{"formula": "H₁₄O₅Sn₆", "sg": "C2", "case": "at 3 GPa", "xc": "HLE16", "directional harmonic mean hole mass ⟨1/m_h*⟩⁻¹ [mₑ]": 1.725}
{"formula": "Ag₃BrSe₃Te", "sg": "R3m", "xc": "PBEsol", "directional harmonic mean hole mass ⟨1/m_h*⟩⁻¹ [mₑ]": 0.827}